Simulation summary

FeNb8 (10-11) (#148) by r²SCAN+rVV10 => specific surface energy 2.71 J/m^2
Sc5Si2Sb2 (Cmce), (100) surface by r²SCAN+rVV10 => specific surface energy 0.88 J/m^2
AgCl6Cs2Sb double perovskite (311) (#225) by r²SCAN+rVV10 (remark: perhaps lowered by a distortion) => specific surface energy 0.30 J/m^2
GeHTa (11-22) (#187) by r2SCAN meta-GGA => specific surface energy 1.83 J/m^2
Al2O2Tm5 (001) (#74) by r2SCAN meta-GGA => specific surface energy 1.09 J/m^2
Pu3Al (Pm-3m), (111) surface by r2SCAN meta-GGA => specific surface energy 1.14 J/m^2
CTeY2 (21-30) (#194) by r²SCAN+rVV10 => specific surface energy 1.09 J/m^2
Bi2MnSc6 (10-10) (#189), no spin by DFT (PBEsol) => specific surface energy 1.06 J/m^2
TaI2Br2 (Immm), (010) surface by r²SCAN+rVV10 => specific surface energy 0.16 J/m^2
HfS5SeZr (001) (#6) by r²SCAN+rVV10 => specific surface energy 0.16 J/m^2
TiW3 (001) (#71) by r2SCAN meta-GGA => specific surface energy 3.18 J/m^2
Ga3InO6 (20-1) (#8) by r2SCAN meta-GGA => specific surface energy 0.99 J/m^2
K2TiTeS2 (Cmcm), (111) surface by r²SCAN+rVV10 => specific surface energy 0.34 J/m^2
CaMgP2Zn (0001) (#156) by r²SCAN+rVV10 => specific surface energy 0.84 J/m^2
SeTe3Zn4 (210) (#215) by r2SCAN meta-GGA => specific surface energy 0.56 J/m^2
Ge2Rh4Y (010) (#62) by r2SCAN meta-GGA => specific surface energy 1.64 J/m^2
GeMn3Sn2 (10-10) (#191) by r2SCAN meta-GGA => specific surface energy 1.02 J/m^2
chalcopyrite CuGaTe2 (I-42d), (102) surface by r2SCAN meta-GGA => specific surface energy 0.40 J/m^2
HfW (Pm-3m), (310) surface by r2SCAN meta-GGA => specific surface energy 2.29 J/m^2
C49-Si2Ti (111) by r2SCAN meta-GGA => specific surface energy 1.69 J/m^2
quartz-type BPO4 (P3121), (10-12) surface by r2SCAN meta-GGA => specific surface energy 1.10 J/m^2
Ho2Sc3Se6 (C2/m), (10-1) surface by r²SCAN+rVV10 => specific surface energy 0.68 J/m^2
Hg2Se3Zn (22-1) (#9) by r²SCAN+rVV10 => specific surface energy 0.43 J/m^2
BSc4Se3 (01-15) (#166) by r2SCAN meta-GGA => specific surface energy 0.57 J/m^2
melilite-type BeCa2O7Si2 (102) by r2SCAN meta-GGA => specific surface energy 1.23 J/m^2
BaCuSn2 (100) (#63) by r²SCAN+rVV10 => specific surface energy 0.85 J/m^2
CaCoN (101) (#131) by r2SCAN meta-GGA => specific surface energy 1.37 J/m^2
LaPt2Si2 (102) (#129) by r2SCAN meta-GGA => specific surface energy 1.40 J/m^2
GePd4Sb (011) (#62) by r2SCAN meta-GGA => specific surface energy 1.03 J/m^2
MgHgSi2As4 (I-4), (110) surface by r2SCAN meta-GGA => specific surface energy 0.63 J/m^2
La3AlO (Pm-3m), (100) surface by r2SCAN meta-GGA => specific surface energy 0.89 J/m^2
O6Sn3W (112) (#15) by r²SCAN+rVV10 (remark: perhaps lowered by a distortion) => specific surface energy 0.25 J/m^2